Computed values

When NiInPaS3 (Cmcm) is calculated with r²SCAN, the electron mass parallel to the a-axis is 3.5 m₀, the electron effective mass along c is 13 m₀ and the me* along b is 25 m₀.